Computed values

crystal, case, theory, remark, barrier height from the adsorbed reactant to the transition state [eV]
Ru(C2H5)(CO)(ads) → Ru(C2H5)(ads) + CO(ads) on Ru(10-11), -, RPBE//rev-vdW-DF2, the top lies below the separated reactants or products, -0.12
dissociation of adsorbed PFO into adsorbed PF and O on Mo(110), -, RPBE//rev-vdW-DF2, -, 0.48
reaction Rh(acac)(cod)* → Rh(cyclo[CH2CH2CHCHCH2CHCHCH])(acac)* + H* on Rh(111) precovered with 5.1 H per nm², "1.57 nm² cell, acac: acetylacetonate, cod: 1,5-cyclooctadiene", r²SCAN+rVV10//rev-vdW-DF2, the same calculation in rev-vdW-DF2 missed its lab check on clean surfaces' barriers; the slab's lower magnetic state isn't used, 0.86